DFT results

1. Sb2O2(SO4) (space group P21212): r2SCAN+rVV10 and r2SCAN (remark: signs depend on the cell's orientation) piezoelectric stress coefficient (e14) 0.04 C/m², piezoelectric stress coefficient (e25) -0.27 C/m², piezoelectric stress coefficient (e36) -0.26 C/m²
2. Y5AgS8 (space group I-4): r²SCAN (remark: signs depend on the cell's orientation) piezoelectric stress coefficient (e14) -0.46 C/m², piezoelectric stress coefficient (e15) 0.15 C/m², piezoelectric stress coefficient (e31) -0.05 C/m², piezoelectric stress coefficient (e36) -0.47 C/m²
3. BaAu2GeSe3S (space group P1): r2SCAN+rVV10 and r2SCAN (remark: signs depend on the cell's orientation) piezoelectric stress coefficient (e21) -0.01 C/m², piezoelectric stress coefficient (e22) 0.06 C/m², piezoelectric stress coefficient (e23) 0.08 C/m², piezoelectric stress coefficient (e24) 0.06 C/m², piezoelectric stress coefficient (e25) -0.02 C/m², piezoelectric stress coefficient (e26) 0.15 C/m²
4. GaAl2N3 (space group Cc): r²SCAN (remark: signs depend on the cell's orientation) piezoelectric stress coefficient (e31) 0.26 C/m², piezoelectric stress coefficient (e32) 0.26 C/m², piezoelectric stress coefficient (e33) -0.53 C/m², piezoelectric stress coefficient (e35) 0.00 C/m²